Calculated properties

When a freestanding sheet of monoclinic WMoS2Se2 [Cm] (3L) is calculated with PBE+D3(BJ), the mh* (harmonic average over directions) is 0.870 m_e. We ran r2SCAN on monoclinic Mg2Cd2ZnHgO6 [Cm] (remark: doubtful) and found that its mh* (harmonic average over directions) is 0.623 m_e. When monoclinic MgZn4S2O3 [Cm] is calculated with r2SCAN (remark: doubtful), the mh* (harmonic average over directions) is 0.727 m_e. When Zn2SiGeP4 [I-4] is calculated with PBE, the mh* (harmonic average over directions) is 0.251 m_e, the Voigt–Reuss–Hill shear modulus is 51.67 GPa, the polycrystalline Young's modulus (Hill) is 128.5 GPa, the ω_max(Γ) of the simulation cell is 457.6 1/cm and the mixing energy relative to ZnGeP2 and ZnSiP2 in the I-42d structure is 0.481 meV/atom. When monoclinic Ag2Mg4Ga2Se7S [Pm] is calculated with PBEsol, the mh* (harmonic average over directions) is 0.472 m_e and the mixing energy relative to AgMg2GaS4 and AgMg2GaSe4 in the Pmn21 structure is 0.478 meV/atom. When monoclinic InGaSe2 [Pm] is calculated with LDA, the mh* (harmonic average over directions) is 0.096 m_e. We ran PBEsol on orthorhombic CsRbSe3 [Cmc21] and found that its mh* (harmonic average over directions) is 1.376 m_e and its mixing energy relative to Rb2Se3 and Cs2Se3 in the Cmc21 structure is 9.970 meV/atom. We ran PBEsol on orthorhombic HfSn2GeO8 [Immm] and found that its mh* (harmonic average over directions) is 1.587 m_e. When rhombohedral InGaSSe [R3m] is calculated with PBE+D3(BJ), the mh* (harmonic average over directions) is 0.243 m_e. When monoclinic Ge2BiSbSe5 [Cm] is calculated with PBE (remark: doubtful), the mh* (harmonic average over directions) is 0.334 m_e. When triclinic ZnCd3Se4O12 [P-1] is calculated with PBE+D3 (remark: doubtful), the mh* (harmonic average over directions) is 2.992 m_e. We ran r²SCAN+rVV10 on WMoSeTe3 [Pm] (remark: doubtful) and found that its mh* (harmonic average over directions) is 1.345 m_e.